Calculated properties

At the PET-MAD-S 1.6 (machine-learned potential) level, AgAu3LaLi3 (space group Cm, No. 8) shows a mixing enthalpy with respect to R-3m Li3LaAg4 and R-3m Li3LaAu4 of -23.61 meV atom⁻¹.